DFT results

Q: What does PBEsol give for InAl2N3 (P-3m1) (-0.8% [11-20] uniaxial strain)?
A: The strain energy is 0.817 meV atom⁻¹ and the uniaxial stress (tension positive) is -3.164 GPa.

Task: estimate the PBEsol+D3 result for K4H2ClBr (P2/m) ((001) in-plane biaxial strain of +1.5%).
Answer: strain energy 0.897 meV atom⁻¹ and avg. in-plane stress (+ = tension) 0.344 GPa

Task: estimate the MACE-MPA-0 (machine-learned potential) result for 3R-CuInO2 (uniaxial [11-20] strain of +1.5%, laterally clamped).
Answer: strain energy 1.449 meV atom⁻¹ and uniaxial stress (tension positive) 2.134 GPa

Q: What does r2SCAN give for In2GaAlP4 (Cm) ((100) in-plane biaxial strain of -1.2%)?
A: The strain energy is 3.490 meV atom⁻¹ and the avg. in-plane stress (+ = tension) is -2.060 GPa.

Q: What does Stillinger-Weber (force field) give for CdHg5S2Se4 (P1) (-0.5% biaxial strain in the (001) plane)?
A: The strain energy is 0.391 meV atom⁻¹ and the avg. in-plane stress (+ = tension) is -0.474 GPa.

Task: estimate the MACE-MPA-0 (machine-learned potential) result for ScMoN3 (Ama2) ((100) in-plane biaxial strain of +1.5%).
Answer: strain energy 2.662 meV atom⁻¹ and avg. in-plane stress (+ = tension) 2.070 GPa

Q: What does EAM (force field) give for PtAu5 (Cmmm) (-2.4% biaxial strain in the (100) plane)?
A: The strain energy is 8.158 meV atom⁻¹ and the avg. in-plane stress (+ = tension) is -2.755 GPa.

Task: estimate the PBEsol result for Ba2BiNbO6 (C2/m) (uniaxial [001] strain of +1.6%, laterally clamped).
Answer: strain energy 2.828 meV atom⁻¹ and uniaxial stress (tension positive) 3.600 GPa

Q: What does PBEsol give for Pb3SnSeTe3 (P4/mmm) ((001) in-plane biaxial strain of +1%)?
A: The strain energy is 2.634 meV atom⁻¹ and the avg. in-plane stress (+ = tension) is 1.296 GPa.

Q: What does r2SCAN give for BaMgPH (P63mc) (-3% biaxial strain in the (0001) plane)?
A: The strain energy is 14.24 meV atom⁻¹ and the avg. in-plane stress (+ = tension) is -3.413 GPa.

Q: What does PBEsol give for rock-salt PbTe (Fm-3m) (+2.25% uniaxial strain along [110])?
A: The strain energy is 2.503 meV atom⁻¹ and the uniaxial stress (tension positive) is 1.072 GPa.

Task: estimate the PET-OMAD-S (machine-learned potential) result for YTaAs (I4/mmm) ((001) in-plane biaxial strain of +2.25%).
Answer: strain energy 14.02 meV atom⁻¹ and avg. in-plane stress (+ = tension) 4.938 GPa

Q: What does LDA give for h-BN ([11-20], [1-100] shear strain component = +1.5%)?
A: The strain energy is 2.137 meV atom⁻¹ and the τ_shear is 5.240 GPa.

Task: estimate the PBEsol result for Cs3KAu2AsP (Pm) ((001) in-plane biaxial strain of +1%).
Answer: strain energy 0.334 meV atom⁻¹ and avg. in-plane stress (+ = tension) 0.159 GPa

Task: estimate the r2SCAN result for In2BP3 (I-4m2) ((001) in-plane biaxial strain of -0.5%).
Answer: strain energy 0.444 meV atom⁻¹ and avg. in-plane stress (+ = tension) -0.644 GPa

Q: What does PET-OMAD-S (machine-learned potential) give for cubic TaC ([001], [110] shear strain component = +1.5%)?
A: The strain energy is 0.836 meV atom⁻¹ and the τ_shear is 1.614 GPa.